First-principles data

With scalar-relativistic PBE0, we obtain for the manganese–zirconium neutral-atom pair in isolation (lowest state identified, atoms colliding head-on, vs. initial relative kinetic energy) (remark: not checked against measurements) a turning-point distance for a collision energy of 1 eV of 1.672 Å, a turning-point distance for a collision energy of 3 eV of 1.555 Å, a turning-point distance for a collision energy of 10 eV of 1.387 Å, a turning-point distance for a collision energy of 30 eV of 1.212 Å, a turning-point distance for a collision energy of 100 eV of 0.993 Å and a turning-point distance for a collision energy of 300 eV of 0.796 Å. With scalar-relativistic ωB97M-V, we obtain for the yttrium–ruthenium neutral-atom pair in isolation (lowest state identified, atoms colliding head-on, vs. initial relative kinetic energy) (remark: not checked against measurements) a turning-point distance for a collision energy of 1 eV of 1.670 Å, a turning-point distance for a collision energy of 3 eV of 1.618 Å, a turning-point distance for a collision energy of 10 eV of 1.501 Å, a turning-point distance for a collision energy of 30 eV of 1.338 Å, a turning-point distance for a collision energy of 100 eV of 1.116 Å and a turning-point distance for a collision energy of 300 eV of 0.904 Å. Calculations on an isolated pair of neutral P and Ir atoms (lowest electronic state found, head-on collision, by centre-of-mass energy) with scalar-relativistic r2SCAN (remark: not checked against measurements; lacks spin-orbit coupling, which matters here) yield a turning-point distance for a collision energy of 1 eV of 1.585 Å, a turning-point distance for a collision energy of 3 eV of 1.540 Å, a turning-point distance for a collision energy of 10 eV of 1.431 Å, a turning-point distance for a collision energy of 30 eV of 1.268 Å, a turning-point distance for a collision energy of 100 eV of 1.038 Å and a turning-point distance for a collision energy of 300 eV of 0.814 Å. Calculations on the hydrogen–fluorine neutral-atom pair in isolation (lowest state identified, atoms colliding head-on, vs. initial relative kinetic energy) with scalar-relativistic LDA (remark: not checked against measurements) yield a turning-point distance for a collision energy of 1000 eV of 0.0823 Å. Calculations on the zinc–bismuth neutral-atom pair in isolation (lowest state identified, atoms colliding head-on, vs. initial relative kinetic energy) with scalar-relativistic Hartree-Fock (remark: not checked against measurements; lacks spin-orbit coupling, which matters here) yield a turning-point distance for a collision energy of 1 eV of 2.379 Å, a turning-point distance for a collision energy of 3 eV of 2.090 Å, a turning-point distance for a collision energy of 10 eV of 1.743 Å, a turning-point distance for a collision energy of 30 eV of 1.454 Å and a turning-point distance for a collision energy of 100 eV of 1.167 Å. With scalar-relativistic PBE0, we obtain for the beryllium–bismuth neutral-atom pair in isolation (lowest state identified, atoms colliding head-on, vs. initial relative kinetic energy) (remark: not checked against measurements; lacks spin-orbit coupling, which matters here) a turning-point distance for a collision energy of 1 eV of 1.818 Å, a turning-point distance for a collision energy of 3 eV of 1.672 Å, a turning-point distance for a collision energy of 10 eV of 1.431 Å, a turning-point distance for a collision energy of 30 eV of 1.148 Å and a turning-point distance for a collision energy of 100 eV of 0.856 Å. Calculations on the sodium–chromium neutral-atom pair in isolation (lowest state identified, atoms colliding head-on, vs. initial relative kinetic energy) with scalar-relativistic CCSD(T) (remark: not checked against measurements; less sure, as one determinant describes the pair poorly) yield a turning-point distance for a collision energy of 1 eV of 1.941 Å. Calculations on an isolated pair of neutral Al and Cr atoms (lowest electronic state found, head-on collision, by centre-of-mass energy) with scalar-relativistic r2SCAN (remark: not checked against measurements) yield a turning-point distance for a collision energy of 1000 eV of 0.4326 Å and a turning-point distance for a collision energy of 3000 eV of 0.2831 Å. With scalar-relativistic MP2, we obtain for an isolated pair of neutral Co and Pb atoms (lowest electronic state found, head-on collision, by centre-of-mass energy) (remark: not checked against measurements; lacks spin-orbit coupling, which matters here) a turning-point distance for a collision energy of 100 eV of 1.144 Å. Calculations on the scandium–iridium neutral-atom pair in isolation (lowest state identified, atoms colliding head-on, vs. initial relative kinetic energy) with scalar-relativistic ωB97M-V (remark: not checked against measurements; lacks spin-orbit coupling, which matters here) yield a turning-point distance for a collision energy of 1 eV of 1.597 Å, a turning-point distance for a collision energy of 3 eV of 1.547 Å, a turning-point distance for a collision energy of 10 eV of 1.436 Å, a turning-point distance for a collision energy of 30 eV of 1.277 Å and a turning-point distance for a collision energy of 100 eV of 1.057 Å. With scalar-relativistic ωB97M-V, we obtain for an isolated pair of neutral Ga and Xe atoms (lowest electronic state found, head-on collision, by centre-of-mass energy) (remark: not checked against measurements) a turning-point distance for a collision energy of 1000 eV of 0.657 Å and a turning-point distance for a collision energy of 3000 eV of 0.4656 Å. With scalar-relativistic PBE0, we obtain for the lithium–silver neutral-atom pair in isolation (lowest state identified, atoms colliding head-on, vs. initial relative kinetic energy) (remark: not checked against measurements) a turning-point distance for a collision energy of 1 eV of 1.601 Å, a turning-point distance for a collision energy of 3 eV of 1.455 Å, a turning-point distance for a collision energy of 10 eV of 1.216 Å, a turning-point distance for a collision energy of 30 eV of 0.979 Å, a turning-point distance for a collision energy of 100 eV of 0.721 Å and a turning-point distance for a collision energy of 300 eV of 0.506 Å.